r²SCAN gives the (11-23)[1-100] symmetric tilt grain boundary in hcp Re a shortest Re-Re contact of 2.51 Å.